Sn2PbHgSeTe3 [Amm2] was studied in LDA, where its excess enthalpy over a mechanical mixture of Amm2 Pb3HgSeTe3 and Amm2 Sn3HgSeTe3 equals -4.875 meV/atom.